1. product complex of the gas-phase ligand exchange Al(CH3CH(CH3)O)(CH3)2 + In(CH3)3 → Al(CH3)3 + In(CH3CH(CH3)O)(CH3)2, singlet: ωB97M-V//ωB97X-D3(BJ) (remark: not checked against measurements) enthalpy minus the summed enthalpies of the isolated reactants, all at 298 K -104.5 kJ mol⁻¹
2. reactant complex of the gas-phase reaction Hf(MeCp)2(CH3)2 + Si(OH)(CH3)(OSiH3)2 → Hf(OSi(CH3)(OSiH3)2)(MeCp)2(CH3) + CH4, singlet; second reactant: a molecular model of a silanol beside a methyl; surface modeled: a low-k organosilicate: r2SCAN-D4//ωB97X-D3(BJ) (remark: not checked against measurements) enthalpy minus the summed enthalpies of the isolated reactants, all at 298 K -25.8 kJ mol⁻¹
3. product complex of the gas-phase protolysis TaH3Cp2 + PH3 → TaH3(PH2)Cp + CpH, singlet: PW6B95-D3(BJ)//ωB97X-D3(BJ) (remark: not checked against measurements) enthalpy minus the summed enthalpies of the isolated reactants, all at 298 K 158.4 kJ mol⁻¹
4. entrance-channel complex of the protolysis MoBr4(g) + (CH3)2NNH2(g) → Mo(CH3N(CH3)NH)Br3(g) + HBr(g), triplet: PBE0-D3(BJ)//ωB97X-D3(BJ) (remark: not checked against measurements) enthalpy minus the summed enthalpies of the isolated reactants, all at 298 K -101.9 kJ mol⁻¹
5. product complex of the vapor-phase ligand redistribution PtF6 + TiCl4 → PtClF5 + TiCl3F, triplet: PW6B95-D3(BJ)//ωB97X-D3(BJ) (remark: not checked against measurements; strong spin-orbit coupling is left out) enthalpy minus the summed enthalpies of the isolated reactants, all at 298 K -233.1 kJ mol⁻¹
6. gas-phase intermediate on the protolysis route from RhF6 + HCl to RhClF5 + HF, quartet, whose only reacting bonds are the old Rh-F and the new H-F: PBE0-D3(BJ)//ωB97X-D3(BJ) (remark: not checked against measurements) enthalpy minus the summed enthalpies of the isolated reactants, all at 298 K -59.1 kJ mol⁻¹
7. an intermediate of the gas-phase ligand exchange TiHI3 + BH3 → TiH2I2 + BH2I, singlet, with both the old and the new bonds: ωB97M-V//ωB97X-D3(BJ) (remark: not checked against measurements) enthalpy minus the summed enthalpies of the isolated reactants, all at 298 K -101.1 kJ mol⁻¹
8. entrance-channel complex of the protolysis SnCl4(g) + CH3C(O)OH(g) → Sn(CH3C(O)O)Cl3(g) + HCl(g), singlet: PBE0-D3(BJ)//ωB97X-D3(BJ) (remark: not checked against measurements) enthalpy minus the summed enthalpies of the isolated reactants, all at 298 K -36.8 kJ mol⁻¹